Calculated properties

Compound & Theory & Remark & Result \\
\hline
NH$_{3}$* + F* → NH$_{2}$* + HF* on Rh(211) & harmonic transition-state theory on r2SCAN+rVV10//rev-vdW-DF2 & the same calculation in rev-vdW-DF2 missed its lab check on barriers; a lower minimum lies just before the saddle; the slab's lower magnetic state isn't used & log10 of the forward rate constant in s⁻¹ (200 °C, per site at unit coverages) 4.6; log10 of the forward rate constant in s⁻¹ (300 °C, per site at unit coverages) 5.8; log10 of the forward rate constant in s⁻¹ (400 °C, per site at unit coverages) 6.7 \\
reaction Ru(EtCp)2* → Ru(cyclo[C(CHCH3)CHCHCHCH])(EtCp)* + H* on Ru(10-11) & harmonic transition-state theory on r2SCAN+rVV10//rev-vdW-DF2 & the same calculation in rev-vdW-DF2 missed its lab check on barriers & log10 of the forward rate constant in s⁻¹ (200 °C) 10.7; log10 of the forward rate constant in s⁻¹ (300 °C) 11.1; log10 of the forward rate constant in s⁻¹ (400 °C) 11.4; log10 of the backward rate constant in s⁻¹ (300 °C, per site at unit coverages) -17.4; log10 of the reaction probability per collision from the gas (300 °C) 0.0 \\
bond-breaking step that turns adsorbed CH$_{3}$N(CH$_{2}$)CH$_{3}$ into adsorbed CH$_{3}$N(CH)CH$_{3}$ plus hydrogen adatom on Al/Rh-terminated RhAl(110) & harmonic transition-state theory on optB88-vdW//rev-vdW-DF2 & the same calculation in rev-vdW-DF2 missed its lab check on barriers & log10 of the forward rate constant in s⁻¹ (200 °C) 5.8; log10 of the forward rate constant in s⁻¹ (300 °C) 7.1; log10 of the forward rate constant in s⁻¹ (400 °C) 8.0; log10 of the backward rate constant in s⁻¹ (300 °C, per site at unit coverages) 6.5 \\
loss of one H atom from adsorbed CH$_{3}$C(CH)OH to the Ir(111) surface, leaving CH$_{3}$C(CH)O* and H* & harmonic transition-state theory on r2SCAN+rVV10//rev-vdW-DF2 & the same calculation in rev-vdW-DF2 missed its lab check on barriers & log10 of the forward rate constant in s⁻¹ (200 °C) 9.2; log10 of the forward rate constant in s⁻¹ (300 °C) 10.0; log10 of the forward rate constant in s⁻¹ (400 °C) 10.7; log10 of the backward rate constant in s⁻¹ (300 °C, per site at unit coverages) 3.9 \\